| Formula | Symmetry | Functional | Mean atomic volume [Å³ per atom] |
|---|---|---|---|
| Ti-Ag compound Ti2Ag3 | Cmcm | PET-OMat-S (machine-learned potential) | 17.3 |
| AlCsCl2Br2 | R3m | r2SCAN meta-GGA | 30.8 |
| Mn3Co4Sn | P4/mmm | DFT (PBEsol) | 12.0 |
| Zr-In compound Zr5In | Cmmm | MACE-MPA-0 (machine-learned potential) | 22.6 |
| HfZrSe2Te2 | P2/m | DFT-LDA | 25.7 |
| GeSeTe | P21/m | rev-vdW-DF2 | 27.1 |
| Sn3Cd3Se4Te2 | C2/m | PET-OMAD-S (machine-learned potential) | 25.8 |
| SnSeTe | P3m1 | rev-vdW-DF2 | 27.9 |